DFT results

Au at the Σ9 (221)[1-10] symmetric tilt grain boundary in fcc Cu (substituting on the most open Cu site, one solute atom per 0.77 nm²) was studied in r²SCAN (remark: this method missed its lab check), where its solute binding energy relative to a substitutional site in bulk Cu, negative if bound equals -0.16 eV.